First-principles data

With rVV10, we obtain for NbW2Se6 in Cm a formation enthalpy of -0.57 eV/atom. With PBEsol, we obtain for monoclinic As3 Cd4 Ge4 P5 in Cm, monoclinic a formation enthalpy of 0.03 eV/atom. Calculations on orthorhombic Ba1 Se3 Sr3 Te1 in Pmmm, orthorhombic with MACE-MPA-0 (machine-learned potential) yield a formation enthalpy of -1.98 eV/atom. Calculations on monoclinic ordered In0.75Al0.25Sb in C2/m, monoclinic with r2SCAN yield a formation enthalpy of -0.03 eV/atom.